substitutional Hf_Zr defect at the (010) 180° domain wall of Pca2_1 Hf₀.₅Zr₀.₅O₂, X_2^- mode changes sign across the DW, polar layers unshifted (locally Pbca), [001] layered cation ordering, q = 0, site (0.5, 0, 0.5) in the nonpolar reference cell, 1 defect/53 Å² of DW | HSE06 on r2SCAN+rVV10 geometries (remark: not checked against measurements) | domain-wall binding energy of the defect (positive = bound) 0.003 eV | absolute energy difference between the two domains 0.001 eV
substitutional Y_Hf defect at the (010) 180° domain wall of Pca2_1 Hf₀.₅Zr₀.₅O₂, with the tetragonal pattern kept and the polar layers in register, cations ordered in planes that alternate along c, at +1% biaxial strain across the polar axis, charge -1, defect at (0, 0, 0) of the non-polar parent's cell, one defect per 53 Å² of wall | HSE06 on r2SCAN+rVV10 geometries (remark: not checked against measurements; uncorrected for its images' field, which can attract the wall) | domain-wall binding energy of the defect (positive = bound) 0.004 eV | absolute energy difference between the two domains 0.001 eV